Calculations on H_O in a-InTaO (In:Ta = 5:1) with DD-PBE0 (remark: a learned potential made the glass; not checked against measurements; single trapped electrons weren't searched, and may be lower in hybrids; at some sites another trap is over 1 eV lower) yield a standard deviation of the (+1/-1) charge transition level over sites of 0.16 eV and a σ of ε(+1/-1) over sites, after any downhill hop at each charge of 0.27 eV.

Calculations on Cd on Al's site in α-Al2O3 in R-3c (charge 0, spin 1/2, about C1 symmetry, nucleus: Al with 6 O at 1.84 to 1.97 Å, 1.89 Å from the atom with the most spin) with r²SCAN on HSE06 geometries (remark: the isotropic part lacks core polarization) yield an isotropic hyperfine parameter a for ²⁷Al of -8.30 MHz and a ²⁷Al anisotropic hyperfine constant b (A∥ = a + 2b) of 0.27 MHz.

Calculations on a manganese interstitial defect in zinc blende GaSb with DD-RSH-CAM yield a shortest Mn–Ga bond length, q = +2 of 2.75 Å, a shortest Mn–Ga bond length, q = +1 of 2.66 Å and a shortest Mn–Ga bond length, q = 0 of 2.66 Å.

With ωB97X-D3(BJ), we obtain for the gas-phase ligand exchange Ir(acac)(cod) + AlI3 → Ir(cod)I + Al(acac)I2 (acac: acetylacetonate, cod: 1,5-cyclooctadiene) a ΔrS(298 K, 1 bar) of 18.5 J/(mol K) and a zero-point energy correction to the reaction enthalpy of -0.1 kJ mol⁻¹.

Calculations on the aqueous cleavage of the Si-Si bond of Si(SiH3)F2-SiH3 (a cluster model of silicon) by HO2⁻ (keeping its O-O bond) (3 further explicit waters, etchant at 1 mol/L, associative path) with ωB97M-V/C-PCM//B3LYP-D4 (remark: this method missed its lab check; another of the molecules may react from a side branch more easily) yield an activation free energy at 25 °C (largest rise from the reactants or any earlier minimum) of 64.6 kJ mol⁻¹ and a log10 of the pseudo-first-order Eyring rate constant per bond in s⁻¹ at 25 °C and 1 mol/L etchant of 1.5.

Calculations on an O atom (bonded to 1 In and 2 Ga; 3.29 Å from the defect) at interstitial H (charge -1; as H on metal; nearest metals Ga at 1.7 Å, In at 2.1 Å, Ga at 2.5 Å, Ga at 3.1 Å and Ga at 3.4 Å) in amorphous In-Ga-O with In:Ga = 1:2 with DFT (r2SCAN) (remark: such values missed their lab check; a learned potential made the glass; usually not the lowest form at this charge) yield an oxygen-17 quadrupolar coupling C_Q of 2.94 MHz and an electric-field-gradient (EFG) asymmetry η of 0.11.

With DD-PBE0, we obtain for the O-site Cl dopant in amorphous InGaZnO (In/Ga/Zn = 1/2/1) (oxygen position formerly bound to two gallium atoms at 1.84 and 1.93 Å, indium at 2.10 Å and zinc at 2.30 Å) (remark: a learned potential made the glass; not checked against measurements; one site in one model; includes a lasting rearrangement of the glass) a Fermi level, counted upwards from the conduction band minimum, at which the ion takes two electrons and parts into a neutral O vacancy and a distant ion (charge +1) of 0.00 eV.

Calculations on a scandium-on-aluminum substitution in V₂AlC in P6₃/mmc with optB86b-vdW on r²SCAN geometries (remark: not checked against measurements) yield a dissolution energy of Sc with elemental bulk Sc and Al as reference states of 0.90 eV.

Calculations on the ligand transfer F* + BCl3 → Cl* + BFCl2, which hands Cl to a top Li atom (originally bonded to 5 F) on (100) LiF surface (cell area 1.18 nm²) with ωB97M-V//r²SCAN+rVV10 (remark: r2SCAN+rVV10 missed its lab check on barriers; a lower path may exist; the saddle may be that of another motion) yield a barrier height measured from the adsorbed state of 0.54 eV, an ETS relative to the separated reactants of -0.28 eV and a reverse barrier (from the adsorbed state) of 0.45 eV.

Calculations on interstitial H in amorphous InGaZnO4 of low density (4.75 g/cm³) with DD-PBE0 + transition-state theory with r²SCAN prefactors (remark: a learned potential made the glass; the activation energy is too high, to judge by measurements) yield a SD over samples of the activation energy for defect diffusion (charge +1, 100–400 °C) of 0.27 eV.

With ωB97M-V//ωB97X-D3(BJ), we obtain for the gas-phase dissociative ionization e⁻ + CoCp(CO)(NMe3) → CoCp(NMe3) + CO⁺ + 2 e⁻ (remark: not checked against measurements; the double hybrid and the other functionals disagree; a ground state's spin is unsure) a thermodynamic threshold (T = 0 K) of 15.25 eV.

Calculations on the reaction TaH(NH2)Cp2* → Ta(NH2)Cp2* + H* on N-terminated ε-TaN(10-11) with harmonic transition-state theory on optB88-vdW//rev-vdW-DF2 (remark: the same calculation in rev-vdW-DF2 missed its lab check on barriers) yield a log10 of the site-normalized backward rate constant in s⁻¹ at unit coverages, 300 °C of 1.7.

Calculations on C on Si's site next to Ti on Si's site in beta-Si3N4 in P63/m (charge -3, spin 1/2, about C1 symmetry, nucleus: C with 3 N at 1.43 to 1.51 Å and 1 Si at 1.88 Å, part of the defect, 3.12 Å from the atom with the most spin) with DD-PBE0 on HSE06 geometries yield a ¹³C isotropic hyperfine parameter a_iso of 2.62 MHz, a ¹³C anisotropic hyperfine parameter b (A∥ = a + 2b) of 0.55 MHz and a spin-up minus spin-down electron count in the atom's Voronoi cell of -0.001 electrons.

With PBEsol on HSE06 geometries, we obtain for an yttrium-on-germanium substitution in hexagonal GeO₂ (q = +1, S = 1, approximate C1 symmetry) (remark: a lower, rearranged state exists; the ground state is unsure) a net unpaired spin on all germanium atoms combined of -0.01 electrons, a net unpaired spin on all oxygen atoms combined of 2.02 electrons and a net unpaired spin on all yttrium atoms combined of -0.01 electrons.

With harmonic transition-state theory on rev-vdW-DF2, we obtain for the dissociation of adsorbed Al(CH₃)₂ into adsorbed Al(CH₃) and CH₃ on mixed Al/Co-terminated CoAl(110) precovered with 14.3 aluminum atoms per nm² (A = 0.91 nm²) (remark: this method missed its lab check on clean surfaces' barriers; no saddle, as the path falls straight to the products) a log10 of the site-normalized backward rate constant in s⁻¹ at unit coverages, 300 °C of 2.9.

Calculations on the copper–selenium complex (Cu_Ga–Se_As) in zinc blende GaAs (charge-state-specific ground-state geometry) with hybrid DFT (HSE06) yield a lowest principal elastic dipole moment at charge 0 (positive sign: defect expands the lattice) of -5.1 eV, a middle principal value of the elastic dipole tensor Pij at q = 0 (positive = expands the crystal) of 0.7 eV and a P1 in the 0 charge state (elastic dipole principal values ordered P1 ≥ P2 ≥ P3, positive for dilatation of the crystal) of 0.8 eV.

Calculations on the niobium–vacancy pair (Nb_Au–V_Au) in fcc Au (lowest-energy state along the hop path) with RPBE (remark: the same calculation in PBEsol missed its lab check) yield a lowest eigenvalue of the elastic dipole tensor (positive for lattice expansion) of -5.9 eV, an intermediate principal elastic dipole component (sign convention: positive = expansive) of -5.6 eV and a maximum eigenvalue of the elastic dipole tensor Pij (positive = expansive) of -5.6 eV.

With r²SCAN+rVV10, we obtain for the reaction O-H* + SiMe3(NMe2) → O-SiMe3* + HNMe2 (first ligand exchange) on OH-terminated anatase TiO₂(001) with 4.7 terminal OH groups per nm² (surface supercell of 1.28 nm²) (remark: this method missed its lab check on barriers; a barrierless path may exist; a higher saddle may lie on the way; a lower path may exist; the saddle covers only a later part of the step; the saddle covers only part of the step) a reverse activation barrier measured from the adsorbed final state of 0.93 eV.

Calculations on the reaction N-AlEt2* + NH2 → N-AlEt(CH2CH2)* + NH3 (hydrogen abstraction by a radical; following N-H* + AlEt3 → N-AlEt2* + C2H6; the grafted Al is bonded to one N and one NH2 of the surface) on AlN(10-10), with one NH2 on each top Al and one H on each top N (0.93 nm² cell) with r²SCAN+rVV10 yield a TS bond length of the new N-H bond of 1.49 Å, a saddle-point distance R(C···H) of the bond broken in the reaction of 1.21 Å and an imaginary wavenumber of the transition state (lower limit) of 535 1/cm.

Calculations on a free-standing (001) slab of tetragonal (P42/nmc) Hf₀.₅Zr₀.₅O₂ with 6 cation layers (Miller indices referred to a 3.6 × 3.6 × 5.2 Å cell, alternating Hf and Zr planes, under +1.5% biaxial strain, clean surfaces) with r²SCAN on r²SCAN+rVV10 geometries (remark: not checked against measurements; it may have no barrier to the lower form; only metastable) yield a specific surface energy (mean of both faces, relative to the equally strained crystal) of 1.37 J m⁻², an energy with respect to strain-free monoclinic bulk (P21/c) of 510.9 meV per cation and an absolute electrostatic potential energy difference between the vacuum regions on either side of the slab of 0.00 eV.

With DFT (r2SCAN), we obtain for the tin–oxygen complex (Sn_In–Oᵢ) in bixbyite In₂O₃ in Ia3̄ (charge-state-specific ground-state geometry) (remark: the pair may not be bound; not checked against measurements) a relaxation volume (charge state +2, electron reservoir at the VBM) of 8.9 Å³ and an Ω_rel for q = +2 with EF at the conduction-band minimum of 19.7 Å³.

Calculations on an In atom (bonded to 5 O at 2.06 to 2.17 Å) in amorphous indium gallium zinc oxide with an atomic ratio of In:Ga:Zn = 10:1:1 (pristine, quenched model 7) with LAK on r²SCAN geometries (remark: such values missed their lab check, which had only other elements; a learned potential made the glass) yield a C_Q(¹¹⁵In) of 298 MHz.

Calculations on a surface Co atom (bonded to H and 9 Co, and to O of the adsorbate; 0.1 Å above the adsorbate-free surface's top heavy atom) beside the adsorbed product of the step OH* → O* + H* (earlier: OH is adsorbed alone) on pristine cobalt (0001) substrate (θ = 1.19 nm⁻²) with RPBE ΔSCF on r²SCAN+rVV10 geometries (remark: the product may have lower forms; about the mean of a spin-split line) yield a ΔBE(Co 2p3/2) vs. the substrate peak of -0.03 eV.

Calculations on Si₃H₈(a) → SiH₃SiH₂SiH₂(a) + H(a) on Si-terminated t-MoSi₂(112) predosed to a coverage of 5.6 I atoms/nm² (A = 1.24 nm²) with harmonic transition-state theory on rev-vdW-DF2 (remark: this method missed its lab check on clean surfaces' barriers; the surface itself rearranges; the barrier may be far too high, as the path may not begin at the reactant's lowest pose; the layer rearranges into a higher form than its reference, and a lower one may exist; the search may have missed a lower arrangement of the layer) yield a log10(kf/s⁻¹) at 200 °C of 0.4, a log10(kf/s⁻¹) at 300 °C of 2.5 and a log10(kf/s⁻¹) at 400 °C of 3.9.